Simulation summary

bare amorphous InGaZnO₄, band of the symmetric Zn-C stretch of CH3 bonded to two Zn (one mode per cell) at the reacting site after the step AlMe2* → AlMe* + Me* (earlier: AlMe3 monomer dissociates at its bond to Me), 1.2 nm² cell / r2SCAN+rVV10 (remark: such values missed their lab check in r2SCAN+rVV10; one small patch, and a learned potential made the glass; the product may have lower forms) / harmonic wavenumber 461 cm-1 / harmonic wavenumber with D in place of H 433 cm-1
a-SiO₂ terminated by OH at an areal density of 4.1 nm⁻², band of the bend of CH bonded to two C and Hf (mixed with the C-C stretch of CH bonded to two C and Hf; the 3rd highest in wavenumber of 6 such; 2 modes per cell) at the reacting site after the step O-H* + (O)2Hf(C5H5)(NMe2)* → (O)3Hf(C5H5)* + HNMe2 (earlier: HfCp(NMe2)3 binds at O-H and loses NMe2 as HNMe2, then the grafted group loses NMe2 as HNMe2 to another O-H), 1.5 nm² cell / GGA-PBEsol (remark: not checked against measurements; one small patch, and a learned potential made the glass; the product may have lower forms) / infrared intensity (per cell, field normal to the surface) 1.8 km/mol